DFT results

formula	case	theory	remark	total spin moment per cell [μ_B]	largest single-site spin moment (m_max) [μ_B]
6H-Ba3CaRu2O9	neutral missing O atom (next to 2 Ru), 30-atom supercell	r2SCAN	not the ground state; doubtful: the cells may be in different spin or electronic states, so their differences needn't come from the stated change	10	1.649